Calculated properties

compound	symmetry	system	functional	remark	result
Sc3Rh7P4	C2/m	neutral Rh vacancy (site 2 of 4), 28-atom cell	HSE06	-	density of electronic states g(E) within roughly 0.4 eV on either side of the Fermi level 0.367 states/eV per atom
Nb14PtSn	Cmmm	Zr substituting for Nb (site 6 of 6), 7.14% Zr	r2SCAN	-	density of electronic states g(E) within roughly 0.4 eV on either side of the Fermi level 1.014 states/eV per atom
triclinic Sn3Si4C3	P1, no. 1	neutral interstitial O (O_i), simulation box of 30 atoms	HSE12s	-	density of electronic states g(E) within roughly 0.4 eV on either side of the Fermi level 0.129 states/eV per atom
trigonal YbPdTl	P31m, no. 157	-	r2SCAN	doubtful: the average over energy may be far from the value at the Fermi level itself, and can even change the other way	density of electronic states g(E) within roughly 0.4 eV on either side of the Fermi level 3.745 states/eV per atom
rhombohedral Mo7Cr	R-3m, no. 166	-	HSE03	-	density of electronic states g(E) within roughly 0.4 eV on either side of the Fermi level 0.530 states/eV per atom
cubic ScHf6N8	Fm-3m, no. 225	-	rev-vdW-DF2	-	density of electronic states g(E) within roughly 0.4 eV on either side of the Fermi level 0.160 states/eV per atom
orthorhombic FeAl6	Cmcm, no. 63	Ga substitutional on Al (Ga_Al) (site 2 of 3), substituted fraction x = 1/24	r2SCAN	-	density of electronic states g(E) within roughly 0.4 eV on either side of the Fermi level 0.312 states/eV per atom
monoclinic Ti2Ir13Rh	Cm, no. 8	dopants on nearby sites	PBEsol	-	density of electronic states g(E) within roughly 0.4 eV on either side of the Fermi level 0.757 states/eV per atom; pair interaction energy E_int (negative values indicate attraction) 0.011 eV
tetragonal CoNiCuAl3	P4mm, no. 99	Au substitutional on Ni (Au_Ni), substituted fraction x = 1/4	r²SCAN+rVV10	-	density of electronic states g(E) within roughly 0.4 eV on either side of the Fermi level 0.261 states/eV per atom; DOS spin polarization near E_F 11.15 %; net spin magnetisation per cell 2.354 Bohr magnetons; largest local spin magnetic moment μ_spin 0.844 Bohr magnetons
tetragonal CoSn2	I4/mcm, no. 140	Au substitutional on Co (Au_Co), substituted fraction x = 1/8	r²SCAN+rVV10	-	density of electronic states g(E) within roughly 0.4 eV on either side of the Fermi level 0.462 states/eV per atom
cubic Cu7Al	Fm-3m, no. 225	Zn substitutional on Al (Zn_Al), substituted fraction x = 1/4	HSE06	-	density of electronic states g(E) within roughly 0.4 eV on either side of the Fermi level 0.224 states/eV per atom
cubic NbCo2	Fd-3m, no. 227	Mn substitutional on Nb (Mn_Nb), substituted fraction x = 1/8	PBEsol	-	density of electronic states g(E) within roughly 0.4 eV on either side of the Fermi level 1.464 states/eV per atom; DOS spin polarization near E_F -10.80 %; net spin magnetisation per cell 8.763 Bohr magnetons; largest local spin magnetic moment μ_spin 3.096 Bohr magnetons